Calculated properties

formula; case; theory; remark; result
bare (-111) surface of monoclinic ZrO₂; "surface Zr atom (bonded to 6 O, and to C of the adsorbate; 1.3 Å below the adsorbate-free surface's top heavy atom; one of 3 alike) beside intact adsorbed MgCp2, coverage 0.75 × 10¹⁴ cm⁻²"; r2SCAN ΔSCF on r2SCAN+rVV10 geometries; "its lab check passed, but had no case like this; partly dissociated, with a bond stretched by over 18%; its calibration, in a metal, may not carry over; less sure for a transition metal in a compound"; Zr 3d5/2 binding energy (referenced to the vacuum level of the adsorbate-free surface, calibrated to one measured line) 186.73 eV
distorted form of the adsorbate-free c-TaN(100) surface; Zr atom (bonded to 4 Cl, and to N and 2 Ta of the surface) of intact adsorbed ZrCl4, coverage 0.65 × 10¹⁴ cm⁻²; RPBE ΔSCF on r2SCAN+rVV10 geometries; "its lab check passed, but had no case like this; the thin slab distorts; the surface is metastable, as it has a lower form; the slab is probably too thin, so it may be 0.4 eV off; its calibration, in a metal, may not carry over; less sure for a transition metal in a compound"; Zr 3d5/2 binding energy (referenced to the Fermi level, calibrated to one measured line) 179.88 eV